Computed values

Compound; Symmetry; Theory; Remark; Formation energy from the elements [eV per atom]
CrW2CN2; I4/mmm; PET-OMat-S (machine-learned potential); -; -0.11
calcium palladium silver silicide CaPdAgSi2; I-4m2; r2SCAN meta-GGA; -; -0.53
uranium gold arsenide UAuAs2; P4/nmm; optB88-vdW; doubtful: it includes the strain energy of another functional's geometry; -0.42
Ta3W2; I4/mmm; PET-MAD-S 1.6 (machine-learned potential); -; -0.07
AuCu5; P-62m; HSE06 hybrid DFT; -; -0.02
LiRuSi2O6; R3; GGA-PBEsol; -; -2.00
Mg2ZnS2Se; Cmc21; GGA-PBEsol; -; -1.15
MgHg4STe4; Imm2; GGA-PBEsol; -; -0.32